Calculated properties

AgCu3Ni2Al2 (Pmm2) by r²SCAN → energy of formation -0.18 eV per atom
Ru2Co2Zn2SiGe (P-4m2), superlattice with 2/2 periodicity by GGA-PBE → density of states within about 0.4 eV of the Fermi level 0.461 states/eV per atom
Ga4N2AsP (P2_1), superlattice with 2/2 periodicity by GGA-PBEsol → density 5.441 g/cm³, mean distance to the nearest neighbour 2.068 Å, lattice constant a 6.247 Å, lattice constant b 5.747 Å, lattice constant c 7.018 Å, β of the conventional cell 90.03 °
CuAgPdSn (Pm), superlattice with 1/1 periodicity by GGA-PBE → density of states within about 0.4 eV of the Fermi level 0.351 states/eV per atom